## Na2AuCoO4 (Pm)
DFT-r2SCAN results
net magnetic moment: 0.00 μB/atom